{"compound": "RhBi₂ (100)", "space_group": "Pa3̄, no. 205", "system": "slab: large", "method": "the study of adsorption in BEEF-vdW (on RPBE's structures)", "spread of the adsorption energy of OH over BEEF-vdW's ensemble [eV]": 0.22, "spread of the adsorption energy of OOH over BEEF-vdW's ensemble [eV]": 0.35, "spread of the adsorption energy of OH less that of OOH over BEEF-vdW's ensemble [eV]": 0.18}
{"compound": "Ag8NbP7N16", "space_group": "C2", "method": "r2SCANh", "formation energy [eV/atom]": -0.22}